Simulation summary

At the optB88-vdW//rev-vdW-DF2 level, the reaction Mo((CH3)3CN)2(N(CH3)2)2* → Mo((CH3)3CN)2(N(CH3)2)* + N(CH3)2* on Si-terminated tetragonal MoSi2(112) (remark: this method puts whole depositions too far uphill) shows a reaction energy (each species adsorbed separately) of -1.40 eV.

According to RPBE//r²SCAN+rVV10, the reaction Ru(EtCp)(NC4H4) → C11H12NRu* + H* (by C-H scission; Ru(EtCp)(NC4H4) = (ethylcyclopentadienyl)(pyrrolyl)ruthenium) on clean (0001) facet of Ru (supercell area of 1.01 nm²) (remark: not checked against measurements) has a reaction energy (from the separated reactants to the adsorbed products) of -0.75 eV.

According to optB88-vdW//rev-vdW-DF2, the reaction HCOOH* → CHOH* + O* on Mo(110) precovered with 1.7 PhEt per nm² (1.75 nm² cell, PhEt: ethylbenzene) (remark: not checked against measurements; the search may have missed a lower arrangement of the layer) has a reaction energy (each species adsorbed separately) of -1.02 eV.

At the RPBE//r²SCAN+rVV10 level, the reaction Co(CO)3(NO) → Co(CO)2(NO)* + CO* on clean (111) facet of Cu (supercell area of 0.88 nm²) (remark: not checked against measurements) shows a reaction energy (from the separated reactants to the adsorbed products) of 0.25 eV.

At the optB88-vdW//r²SCAN+rVV10 level, the reaction O-H* + MoOF4 → O-MoOF3* + HF on a-SiO2 with a surface OH coverage of 4.1 per nm² (supercell area of 1.45 nm²) (remark: not checked against measurements; one patch of a glass that a learned potential made; the slab has a lower form) shows a reaction energy (from the separated reactants to the adsorbed products) of -0.70 eV, a reaction energy (from the separated reactants to the separated products) of -0.46 eV and a desorption energy of the gaseous product of 0.25 eV.

According to r²SCAN+rVV10, the reaction O-H* + B2H6 → O-BH2* + BH3* + H2 (with further changes of bonds) on a-Si2N2O (NH2: 1.7 nm⁻², OH: 3.4 nm⁻², NH: 3.4 nm⁻²) (supercell area of 1.18 nm²) (remark: not checked against measurements; its edge-sharing tetrahedra may be unusually reactive; one patch of a glass that a learned potential made; other bonds change too; the slab has a lower form) has a reaction energy (from the separated reactants to the separated products) of -0.33 eV.

At the HSE06-D3(BJ)//r²SCAN+rVV10 level, the reaction O-H* + Hf(NMe2)4 → O-Hf(NMe2)3* + HNMe2 (Hf(NMe2)4 = tetrakis(dimethylamido)hafnium) at a full inhibitor layer of trichloro(propyl)silane (bound by Si(nPr)Cl3 + H* → SiC3H7Cl2* + HCl; 2.5 per nm²), less one molecule per cell, on a-HfO2 with a surface OH coverage of 6.7 per nm² (supercell area of 1.19 nm²) (remark: not checked against measurements; a surface atom is drawn up, over an unknown barrier; one patch of a glass that a learned potential made) shows a reaction energy (from the separated reactants to the adsorbed products) of -1.26 eV and a reaction energy (from the separated reactants to the separated products) of -0.55 eV.

At the ωB97M-V//r²SCAN+rVV10 level, the reaction O-H* + MoOCl4 → O-MoOCl3* + HCl on amorphous MoO3 with 4.1 OH per nm² (a model of molybdenum's native oxide) (1.46 nm² cell) (remark: not checked against measurements; one patch of a glass that a learned potential made) shows a reaction energy (from the separated reactants to the separated products) of -0.23 eV.

According to rev-vdW-DF2, dissociation of adsorbed SiCl2N(CH3)2 into adsorbed SiClN(CH3)2 and an adsorbed Cl atom on Si-terminated MnP-type RhSi(011) (axes b < a < c) (remark: not checked against measurements) has a reaction energy (each species adsorbed separately) of -0.40 eV.

At the r²SCAN+rVV10//rev-vdW-DF2 level, the ligand dissociation step Rh(hfac)(CO)2(a) → Rh(CO)2(a) + hfac(a) at the (211) face of Rh (hfac: hexafluoroacetylacetonate) (remark: this method puts whole depositions too far uphill; the slab's lower magnetic state isn't used) shows a reaction energy (each species adsorbed separately) of -0.60 eV.

According to RPBE//rev-vdW-DF2, the reaction Sc(C2H5)I2* → ScI2* + C2H5* on Al/Sc-terminated Al3Sc(111) (remark: this method puts whole depositions too far uphill) has a reaction energy (each species adsorbed separately) of 0.16 eV.

At the RPBE//r²SCAN+rVV10 level, the etch step (*N)SiF3 + H2O(g) → *NH + SiF3(OH)(g) (H2O breaking the last Si-N back bond; once the site has reacted with 2 HF; the site also has a dative bond to *NH2) on amorphous Si3N4 substrate covered with NH2 at 4.3 per nm² and NH at 4.3 per nm² (scission of the 1.73 Å bond at five-coordinate Si, initially bound to F (1.61, 1.61, 1.63 Å) and N (1.73, 2.15 Å), 1.16 nm² cell) (remark: not checked against measurements; its edge-sharing tetrahedra may be unusually reactive; one patch of a glass that a learned potential made; one site of one small amorphous model; the surface is metastable, as it has a lower form) shows a reaction energy (from the separated reactants to the separated products) of -0.73 eV, a reaction energy (from the separated reactants to the adsorbed products, before desorption) of -0.84 eV and a desorption energy of the gaseous product of 0.10 eV.